DFT results

triclinic ordered GeSe₀.₈₇₅S₀.₁₂₅ (P1̄) (orbitals: Ge S Se) was studied in r2SCAN+rVV10, where its share of Ge s at the bottom of a free layer's empty states equals 1 %, its share of Ge p at the bottom of a free layer's empty states equals 69 %, its share of S s at the bottom of a free layer's empty states equals 1 %, its share of S p at the bottom of a free layer's empty states equals 2 %, its share of Se s at the bottom of a free layer's empty states equals 8 % and its share of Se p at the bottom of a free layer's empty states equals 16 %.